First-principles data

pair of bare Cu(111) and, as its reference, amorphous SiO2 with 4.1 OH/nm², initial uptake of (cyclopentadienyl)tris(dimethylamido)hafnium after the inhibitor benzotriazole (100 Pa; a layer with a one-molecule gap in each cell wherever it stays), P_prec = 10 Pa
functional: transition-state theory on r2SCAN+rVV10 (no better than guessing on published processes)
remark: this method missed its lab check on sticking probabilities; first steps on ideal surfaces, not a film's selectivity; one patch of a glass that a learned potential made; the slab has a lower form; this approach missed its lab check on selectivity; uptake on Cu(111) is rough; uptake on SiO2 is rough
log10 of the Cu(111)/SiO2 uptake rate ratio at 150 °C: -23.1
log10 of the Cu(111)/SiO2 uptake rate ratio at 250 °C: -18.6
log10 of the Cu(111)/SiO2 uptake rate ratio at 350 °C: -15.2